Simulation summary

Q: What does r2SCAN with spin–orbit coupling give for electron carriers in Y2TeS2 (Immm)?
A: The Seebeck coefficient at 600 K (doping 1e+18 per cm³) is -640 μV/K, the Seebeck coefficient at 600 K (doping 1e+19 per cm³) is -443 μV/K, the Seebeck coefficient at 600 K (doping 1e+20 per cm³) is -255 μV/K and the Seebeck coefficient at 600 K (doping 1e+21 per cm³) is -109 μV/K.

Task: estimate the HSE06 with spin–orbit coupling result for holes in MgZn7Se8 (F-43m).
Answer: Seebeck coefficient at 600 K (doping 1e+18 per cm³) 609 μV/K, Seebeck coefficient at 600 K (doping 1e+19 per cm³) 411 μV/K, Seebeck coefficient at 600 K (doping 1e+20 per cm³) 224 μV/K and Seebeck coefficient at 600 K (doping 1e+21 per cm³) 86 μV/K

Task: estimate the r2SCAN with spin–orbit coupling result for electron carriers in Ca3Al3SbSi2O14 (P321).
Answer: Seebeck coefficient at 600 K (doping 1e+18 per cm³) -500 μV/K, Seebeck coefficient at 600 K (doping 1e+19 per cm³) -304 μV/K and Seebeck coefficient at 600 K (doping 1e+20 per cm³) -130 μV/K

Q: What does r2SCAN with spin–orbit coupling give for valence-band holes in Pd3P2Se6S2 (P-3m1) (remark: The undoped crystal's own electrons and holes change the coefficient by 10 μV/K or more up to 10¹⁸ per cm³ at 900 K, and the second set's often at heavier doping and lower temperature too. Those values hang on the gap, and on giving electrons and holes the same relaxation time. r2SCAN usually makes a gap too narrow. HSE06 gives these bands a gap of 2.07 eV)?
A: The Seebeck coefficient at 600 K (doping 1e+18 per cm³) is 686 μV/K, the Seebeck coefficient at 600 K (doping 1e+19 per cm³) is 488 μV/K, the Seebeck coefficient at 600 K (doping 1e+20 per cm³) is 296 μV/K and the Seebeck coefficient at 600 K (doping 1e+21 per cm³) is 132 μV/K.

Task: estimate the r2SCAN with spin–orbit coupling result for valence-band holes in KBN2H6 (P2_1) (remark: The holes are so heavy that they may hop rather than move in bands, which the calculation assumes).
Answer: Seebeck coefficient at 600 K (doping 1e+18 per cm³) 835 μV/K, Seebeck coefficient at 600 K (doping 1e+19 per cm³) 637 μV/K, Seebeck coefficient at 600 K (doping 1e+20 per cm³) 438 μV/K and Seebeck coefficient at 600 K (doping 1e+21 per cm³) 241 μV/K

Task: estimate the r2SCAN with spin–orbit coupling result for electron carriers in Mg2TiGeN4 (Pmn2_1).
Answer: Seebeck coefficient at 600 K (doping 1e+18 per cm³) -639 μV/K, Seebeck coefficient at 600 K (doping 1e+19 per cm³) -441 μV/K, Seebeck coefficient at 600 K (doping 1e+20 per cm³) -248 μV/K and Seebeck coefficient at 600 K (doping 1e+21 per cm³) -98 μV/K

Q: What does HSE06 with spin–orbit coupling give for valence-band holes in BiTa3O9 (P2_1/m)?
A: The Seebeck coefficient at 600 K (doping 1e+18 per cm³) is 718 μV/K, the Seebeck coefficient at 600 K (doping 1e+19 per cm³) is 520 μV/K, the Seebeck coefficient at 600 K (doping 1e+20 per cm³) is 323 μV/K and the Seebeck coefficient at 600 K (doping 1e+21 per cm³) is 134 μV/K.

Task: estimate the HSE06 with spin–orbit coupling result for holes in ScAl2CON (R-3m).
Answer: Seebeck coefficient at 600 K (doping 1e+18 per cm³) 578 μV/K, Seebeck coefficient at 600 K (doping 1e+19 per cm³) 380 μV/K, Seebeck coefficient at 600 K (doping 1e+20 per cm³) 182 μV/K and Seebeck coefficient at 600 K (doping 1e+21 per cm³) 30 μV/K